## Al₂SeS, sheet, biaxial strain ε_∥ = +0.75%
r²SCAN results
ionisation energy: 6.27 eV